DFT results

compound  space group  system  method  result
Ni7Sc8Ba2Sb8S2  P-4m2  -  PBEsol  ΔEf -1.10 eV per atom
Mn6Fe2NbN9  C2/m  -  r²SCAN  mean atomic volume 9.4 Å3/atom
silver copper tantalum telluride (AgCu2TaTe4)  P-42m  H in an interstitial position (H_i)  the study of a defect (r²SCAN+rVV10, against HSE06's band edges)  mid-gap defect formation energy in the most favourable chemical-potential limit 1.79 eV
Rb6PtTe2  Immm  (101) surface  r²SCAN+rVV10  surface formation energy 0.19 J/m²
CaWO4  I41/a  start: r²SCAN  GW (G0W0 from r²SCAN)  calculated electronic band gap 6.55 eV
barium tantalum oxide (BaTa2O6)  P-31m  (10-12) surface  r²SCAN  surface formation energy 0.72 J/m²
Ti9O17  Cm  -  r²SCAN  shear modulus μ 70 GPa; elastic modulus 187 GPa
KVO3·H2O  P212121  -  HSE06  calculated electronic band gap 4.72 eV
WAcO4Cl  P2_1/c  -  r²SCAN  calculated density 7.08 g/cm³; ΔE vs. competing phases -34 meV per atom; cohesive energy (E_coh) 6.38 eV per atom
lanthanum actinium gallium nitride (LaAcGaN3)  C2/c  -  r²SCAN+rVV10  calculated density 8.21 g/cm³; ΔE vs. competing phases -2 meV per atom; cohesive energy (E_coh) 5.53 eV per atom
titanium tantalum tungsten oxide (Ti3Ta2WO14)  P2_1/m  (001) surface  r²SCAN+rVV10  ionization potential (semilocal DFT) 8.81 eV; electron affinity (semilocal DFT) 7.39 eV
SnGe2O6  P4_2/mnm  -  HSE06  calculated smallest direct gap 3.24 eV; calculated band gap with SOC 3.24 eV